DFT results

We ran ωB97M-V/SMD//B3LYP-D4 on aqueous Si-N acid hydrolysis of SiF3-NHSi(OH)3 (SiN cluster model) with H3O⁺ (3 further explicit waters, etchant at 1 mol/L, associative path) (remark: this method missed its lab check) and found that its ΔE_elec of the adduct intermediate Int3 vs. separated reactants is -79.8 kJ mol⁻¹, its TS4 electronic energy relative to infinitely separated reactants (Si-N bond scission) is -51.0 kJ mol⁻¹ and its relative electronic energy of the product complex (separated reactants set to zero) is -99.5 kJ mol⁻¹.

We ran ωB97M-V/SMD//B3LYP-D4 on the aqueous cleavage of the Si-O bond of SiF3-OAl(OH)2(H2O) (a cluster model of a silicate of Al) by HF2⁻ (3 further explicit waters, etchant at 1 mol/L, associative path) (remark: this method missed its lab check; includes the metal's uptake of water; the metal may hold too few waters; forms with a further bridge, which can be much lower, were left out) and found that its ΔE_elec of the adduct intermediate Int3 vs. separated reactants is -143.8 kJ mol⁻¹, its TS4 electronic energy relative to infinitely separated reactants (Si-O bond scission) is -90.2 kJ mol⁻¹ and its relative electronic energy of the product complex (separated reactants set to zero) is -95.5 kJ mol⁻¹.

We ran ωB97M-V/SMD//B3LYP-D4 on the aqueous cleavage of the Si-O bond of SiF3-OZr(OH)3 (a cluster model of a silicate of Zr) by HF2⁻ (3 further explicit waters, etchant at 1 mol/L, associative path) (remark: this method missed its lab check; includes the metal's uptake of water; the metal may hold too few waters; forms with a further bridge, which can be much lower, were left out) and found that its ΔE_elec of the adduct intermediate Int3 vs. separated reactants is -180.7 kJ mol⁻¹, its TS4 electronic energy relative to infinitely separated reactants (Si-O bond scission) is -113.4 kJ mol⁻¹ and its relative electronic energy of the product complex (separated reactants set to zero) is -130.9 kJ mol⁻¹.

When the aqueous cleavage of the Si-Si bond of SiF3-SiF3 (a cluster model of silicon) by water (3 further explicit waters, in pure water, associative path) is calculated with ωB97M-V/SMD//B3LYP-D4 (remark: this method missed its lab check), the electronic energy of the third intermediate, bond-cleaved species carrying a new group on the central atom, measured from the separated reactants is -49.3 kJ mol⁻¹, the electronic energy of TS4 (H transfer) relative to the separated reactants is -37.3 kJ mol⁻¹ and the relative electronic energy of the product complex (separated reactants set to zero) is -179.5 kJ mol⁻¹.

When the cleavage of the Si–O bond by aqueous F⁻ in the SiF3-OSi(OH)3 cluster model of SiO2 (4 further explicit waters, etchant at 1 mol/L, associative path) is calculated with ωB97M-V/SMD//B3LYP-D4 (remark: this method missed its lab check), the ΔE_elec of the adduct intermediate Int3 vs. separated reactants is -94.9 kJ mol⁻¹, the electronic energy of TS4 (H transfer) relative to the separated reactants is -92.5 kJ mol⁻¹, the ΔEel for separated reactants → Int4 (adduct) is -104.6 kJ mol⁻¹, the electronic energy ΔE of transition state 5 (Si–O scission) with respect to the free reactants is -95.1 kJ mol⁻¹ and the relative electronic energy of the product complex (separated reactants set to zero) is -114.7 kJ mol⁻¹.